Calculated properties

1. Y4AuN3 (P63/mmc): DFT-r2SCAN ΔE_f -1.60 eV/atom
2. TlRb₂Cs₃Br₆ (C2/m): r2SCAN+rVV10 ΔE_f -1.82 eV/atom
3. Mn₁₂Y₂As₇ (P6̄): DFT-r2SCAN ΔE_f -0.57 eV/atom
4. Ir₂CrW (I4/mmm): DFT-r2SCAN ΔE_f -0.24 eV/atom